DFT results

MoW2, thin (001)-oriented layer, roughly 14 Å in thickness, outermost W sites occupied by Nb by r2SCAN → E_vac − EF 3.89 eV
MoTa3Se8 in Cm, P_Se (site 7 of 8), 12.5% P substitution by rev-vdW-DF2 → average DOS within approximately ±0.4 eV of the Fermi level 0.586 states/eV per atom
Rh5Ir in C2/m by PBEsol → average DOS within approximately ±0.2 eV of the Fermi level 1.298 states/eV per atom
hexagonal La2O3 in P-3m1, neutral La vacancy, under +1.5% of biaxial strain in the (0001) plane, 30-atom cell, La-rich by PBEsol → E_form 12.50 eV